DFT results

Ta2NbWC4 (space group R3m) | revPBE | near-Fermi-level density of states (DOS, window half-width ≈ 0.2 eV) 0.344 states/eV per atom
Au (space group Im-3m) | r2SCAN (remark: doubtful) | near-Fermi-level density of states (DOS, window half-width ≈ 0.2 eV) 0.269 states/eV per atom
NbW₃S₈, atomically thin sheet | PBE | near-Fermi-level density of states (DOS, window half-width ≈ 0.2 eV) 0.287 states/eV per atom
ReSSe (space group No. 186), under 3 GPa pressure | rev-vdW-DF2 | near-Fermi-level density of states (DOS, window half-width ≈ 0.2 eV) 0.715 states/eV per atom
cubic LaTiO3 (space group Pm-3m) | PW91 | near-Fermi-level density of states (DOS, window half-width ≈ 0.2 eV) 0.423 states/eV per atom
TiS (space group No. 187), +2% [0001] uniaxial strain, lateral dimensions fixed | GFN1-xTB (tight binding) | near-Fermi-level density of states (DOS, window half-width ≈ 0.2 eV) 2.085 states/eV per atom | average Fermi velocity 0.616 10⁵ m/s | strain-induced change in total energy 4.106 meV per atom | σ_uniaxial (tensile > 0) 3.565 GPa
AlBNSb (space group No. 156) | revTPSS | near-Fermi-level density of states (DOS, window half-width ≈ 0.2 eV) 0.262 states/eV per atom
MoC (space group P63/mmc) | PBE | near-Fermi-level density of states (DOS, window half-width ≈ 0.2 eV) 0.391 states/eV per atom
YReRu₂Si₂ (space group No. 65), +2% uniaxial strain parallel to [100] | AM05 (remark: doubtful) | near-Fermi-level density of states (DOS, window half-width ≈ 0.2 eV) 0.814 states/eV per atom
BaScGa₈ (space group No. 12) | optB88-vdW (remark: doubtful) | near-Fermi-level density of states (DOS, window half-width ≈ 0.2 eV) 0.396 states/eV per atom
TeMoS₆ (space group No. 123), under 5 GPa pressure | PBEsol | near-Fermi-level density of states (DOS, window half-width ≈ 0.2 eV) 0.613 states/eV per atom
GaAlNAs (space group No. 156), (0001) plane strained biaxially by +1.6%, remaining dimensions unchanged | PBE | near-Fermi-level density of states (DOS, window half-width ≈ 0.2 eV) 0.102 states/eV per atom
TiMo (space group Cmmm), +0.5% biaxial strain in the (001) plane | SCAN | near-Fermi-level density of states (DOS, window half-width ≈ 0.2 eV) 1.123 states/eV per atom | average Fermi velocity 4.582 10⁵ m/s
WReS₄ (space group No. 187) | PBE | near-Fermi-level density of states (DOS, window half-width ≈ 0.2 eV) 0.628 states/eV per atom | max. atomic spin moment ms 0.000 Bohr magnetons
Mo₃Ni (space group No. 221) | LDA | near-Fermi-level density of states (DOS, window half-width ≈ 0.2 eV) 0.781 states/eV per atom | average Fermi velocity 5.355 10⁵ m/s
FePtNi₂ (space group No. 99) | WC | near-Fermi-level density of states (DOS, window half-width ≈ 0.2 eV) 1.200 states/eV per atom | average Fermi velocity 2.872 10⁵ m/s | spin polarization near EF -66.00 % | max. atomic spin moment ms 2.839 Bohr magnetons
Ag₅CuSn₂ (space group No. 6) | PBE+D3(BJ) | near-Fermi-level density of states (DOS, window half-width ≈ 0.2 eV) 0.257 states/eV per atom
Ni₄SiPd₃ (space group No. 6), ferromagnetic order | LDA | near-Fermi-level density of states (DOS, window half-width ≈ 0.2 eV) 1.301 states/eV per atom | spin polarization near EF -3.67 % | max. atomic spin moment ms 0.029 Bohr magnetons
PbGeCO (space group R3m) | revPBE | near-Fermi-level density of states (DOS, window half-width ≈ 0.2 eV) 0.077 states/eV per atom
MnVAsP (space group P3m1), at 6 GPa | WC | near-Fermi-level density of states (DOS, window half-width ≈ 0.2 eV) 0.688 states/eV per atom | average Fermi velocity 2.304 10⁵ m/s | spin polarization near EF 8.12 % | max. atomic spin moment ms 1.606 Bohr magnetons
Ti3Hf2C2N3 (space group Imm2), -1% biaxial strain in the (001) plane | LDA | near-Fermi-level density of states (DOS, window half-width ≈ 0.2 eV) 0.349 states/eV per atom
TiTaMo₆ (space group No. 123), +3% uniaxial strain parallel to [100] | PBEsol | near-Fermi-level density of states (DOS, window half-width ≈ 0.2 eV) 0.593 states/eV per atom
Bi2Te3-type In2Te3 (space group R-3m), +1.2% biaxial strain in the (0001) plane | r²SCAN+D3(BJ) | near-Fermi-level density of states (DOS, window half-width ≈ 0.2 eV) 0.227 states/eV per atom
TaTiC (space group No. 156) | RPBE | near-Fermi-level density of states (DOS, window half-width ≈ 0.2 eV) 1.002 states/eV per atom | average Fermi velocity 2.598 10⁵ m/s
MoFe₂Al (space group No. 225) | PBEsol | near-Fermi-level density of states (DOS, window half-width ≈ 0.2 eV) 0.877 states/eV per atom | average Fermi velocity 1.876 10⁵ m/s | spin polarization near EF 82.98 % | max. atomic spin moment ms 0.457 Bohr magnetons
FeCoPtNi (space group Pmmm), +1.5% biaxial strain in the (001) plane, other dimensions held | rVV10 | near-Fermi-level density of states (DOS, window half-width ≈ 0.2 eV) 0.694 states/eV per atom | average Fermi velocity 3.451 10⁵ m/s | spin polarization near EF -52.60 % | max. atomic spin moment ms 2.904 Bohr magnetons
CuAl (space group No. 187), -2.25% [0001] uniaxial strain, lateral dimensions fixed | PBEsol | near-Fermi-level density of states (DOS, window half-width ≈ 0.2 eV) 0.248 states/eV per atom | average Fermi velocity 8.368 10⁵ m/s
Ag2NiSn (space group Fm-3m) | LDA | near-Fermi-level density of states (DOS, window half-width ≈ 0.2 eV) 0.503 states/eV per atom | average Fermi velocity 6.428 10⁵ m/s
SrCaAl2O6 (space group P4/mmm), -0.75% uniaxial strain along [001] | LDA | near-Fermi-level density of states (DOS, window half-width ≈ 0.2 eV) 0.639 states/eV per atom
MnRhIn₂ (space group No. 225), under 3 GPa pressure | PBE | near-Fermi-level density of states (DOS, window half-width ≈ 0.2 eV) 0.771 states/eV per atom | average Fermi velocity 3.731 10⁵ m/s | spin polarization near EF -44.82 % | max. atomic spin moment ms 3.523 Bohr magnetons
Si₂VMo₂N₅ (space group No. 160), -1.5% uniaxial strain parallel to [0001] | PBEsol | near-Fermi-level density of states (DOS, window half-width ≈ 0.2 eV) 0.470 states/eV per atom | strain-induced change in total energy 3.628 meV per atom | σ_uniaxial (tensile > 0) -8.725 GPa
Mo₂BC (space group No. 119) | PBEsol | near-Fermi-level density of states (DOS, window half-width ≈ 0.2 eV) 0.453 states/eV per atom